Computed values

We ran r²SCAN on a Ga atom (bonded to 4 O and 1 H; to 4 O without the defect; 1.74 Å from the defect) at an O vacancy holding one H (charge -1; as H on metal; the missing O was bonded to 2 Ga and 1 Zn; nearest metals Ga at 1.9 Å, Zn at 2.1 Å, Ga at 2.7 Å, Ga at 3.1 Å and Zn at 3.4 Å) in amorphous InGaZnO4 (remark: such values missed their lab check; a learned potential made the glass; it may ionize in a larger cell; metals trap two of the electrons, and in HSE06 such forms are almost never as stable as charge +1) and found that its nuclear quadrupole coupling constant C_Q of ⁷¹Ga is 16.8 MHz and its quadrupolar asymmetry is 0.60.